Calculated properties

## β-SiC, pair made of a B dopant on a Si site and a B dopant on a Si site (B_Si–B_Si), polytype 3C, total charge Q = 0, local symmetry Cs
r2SCAN results
d_min(B–C) at the defect: 1.601 Å
average B–C bond length (3 bonds) for the defect B atom farther from its nearest C: 1.641 Å
total spin magnetic moment: 0 μB